DFT results

reaction Mo((CH3)3CN)2(N(CH3)2)2(NH)* → Mo((CH3)3CN)2(N(CH3)2)(NH)* + N(CH3)2* on Mo/N-terminated β-Mo2N(001) by optB88-vdW//rev-vdW-DF2 (remark: this method puts whole depositions too far uphill; the program warned about an electronic state) → reaction energy (each species adsorbed separately) -1.51 eV
PSG with a 1:8 P:Si atomic ratio (modeled as Si32P4O74), reaction P=O + HF → P(F)-OH of one molecule with one P=O bond, at a 1.45 Å bond chosen as representative, where the P under attack has four O neighbors at 1.45, 1.55, 1.55 and 1.59 Å and the O of the double bond is bonded to 1 P by r2SCAN+rVV10 (remark: this method missed its lab check on reaction energies; the glass is a bond-switching model) → reaction energy (from the free gas and the empty glass, negative if favourable) 0.04 eV
clean (100)-oriented TiN surface, reaction Zr(NMe2)4 → C8H23N4Zr* + H* (by C-H scission, with the H going to the surface's N; Zr(NMe2)4 = tetrakis(dimethylamido)zirconium), lateral cell area: 1.16 nm² by RPBE//r2SCAN+rVV10 (remark: not checked against measurements) → reaction energy (from the separated reactants to the adsorbed products) 1.91 eV
bare Co(0001) slab, reaction MoO2Cl2 → MoOCl2* + O* at a full inhibitor layer of ethanol (bound by EtOH → C2H5O* + ½ H2; 5.4 per nm²), less one molecule per cell,, lateral cell area: 1.47 nm² by r2SCAN+rVV10 (remark: not checked against measurements; the reference layer relaxed to a lower form) → reaction energy (from the separated reactants to the adsorbed products) -1.39 eV
bare Rh(111) slab, reaction H2 → H* + H*, lateral cell area: 0.99 nm² by rev-vdW-DF2//r2SCAN+rVV10 (remark: not checked against measurements; its electronic state is in doubt; r2SCAN+rVV10's magnetism here may be an artefact) → reaction energy (from the separated reactants to the adsorbed products) -1.01 eV
*POF3 → *PF2O + *F over Ir(111) by optB88-vdW//rev-vdW-DF2 (remark: not checked against measurements) → reaction energy (each species adsorbed separately) -0.62 eV
the reaction SiH3CH3* → SiH2CH3* + H* on Sc/Si-terminated ScSi(010) (axes c < a < b) by r2SCAN+rVV10//rev-vdW-DF2 (remark: not checked against measurements; the program warned about an electronic state) → reaction energy (each species adsorbed separately) -0.18 eV
dissociation step *CH2NH2 → *CH2 + *NH2 on the (10-15) facet of Ru by rev-vdW-DF2 (remark: not checked against measurements) → reaction energy (each species adsorbed separately) -0.62 eV
a-SiO2 (4.1 OH/nm²), reaction [CH3O3S]* + Ru(tmm)(CO)3 → [CH3O3S]Ru(tmm)(CO)2* + CO (Ru(tmm)(CO)3 = tricarbonyl(trimethylenemethane)ruthenium) at a full inhibitor layer of methanesulfonic acid (bound by MeSO3H + OH* → CH3SO3* + H2O; 3.4 per nm²), lateral cell area: 1.45 nm² by HSE06-D3(BJ)//r2SCAN+rVV10 (remark: not checked against measurements; one patch of a glass that a learned potential made; the slab has a lower form) → reaction energy (from the separated reactants to the adsorbed products) 1.31 eV, reaction energy (from the separated reactants to the separated products) 1.47 eV
a-HfO2 (6.7 OH/nm²), reaction CH3O3S* + H* → MeSO3H at a full inhibitor layer of methanesulfonic acid (bound by MeSO3H + OH* → CH3SO3* + H2O; 4.2 per nm²), lateral cell area: 1.19 nm² by HSE06-D3(BJ)//r2SCAN+rVV10 (remark: r2SCAN+rVV10 missed its lab check on layers' densities and losses; one patch of a glass that a learned potential made) → reaction energy (to the separated products) 2.38 eV
dissociation of adsorbed Si2H6 into 2 adsorbed SiH3 on Mo(110) at a Cl precoverage of 5.3 nm⁻², simulation cell of 1.12 nm² in the surface plane by rev-vdW-DF2 (remark: not checked against measurements; an adsorbate has partly split; it may split as it lands; the layer rearranges into a higher form than its reference, and a lower one may exist) → reaction energy (each species adsorbed separately) -0.62 eV
hydroxylated monoclinic ZrO2(-111), with 4.5 bridging OH per nm², reaction O-H* + Ru(chd)(CO)3 → O-Ru(CO)3(chd·H)* (Ru(chd)(CO)3 = tricarbonyl(1,3-cyclohexadiene)ruthenium), 1.33 nm² cell by rev-vdW-DF2//r2SCAN+rVV10 (remark: not checked against measurements) → reaction energy (from the separated reactants to the adsorbed products) -0.13 eV
β-Si3N4(0001) with 6.0 × 10¹⁴ cm⁻² OH and 6.0 × 10¹⁴ cm⁻² NH, reaction O-H* + MoCl5 → O-MoCl4* + HCl, lateral cell area: 1.50 nm² by r2SCAN+rVV10 (remark: not checked against measurements; the slab has a lower form) → reaction energy (from the separated reactants to the separated products) -0.41 eV
SiH2OH* → SiHOH* + H* on the Si-terminated Mo3Si(110) surface by RPBE//rev-vdW-DF2 (remark: not checked against measurements) → reaction energy (each species adsorbed separately) 0.12 eV
reaction AlH2(hfac)* → AlH(hfac)* + H* on Al-terminated θ-CuAl2(001), hfac: hexafluoroacetylacetonate by RPBE//rev-vdW-DF2 (remark: this method puts whole depositions too far uphill) → reaction energy (each species adsorbed separately) -0.12 eV
dissociation step *CHCCH → *CHC + *CH on the (110) facet of W by rev-vdW-DF2 (remark: not checked against measurements) → reaction energy (each species adsorbed separately) -1.17 eV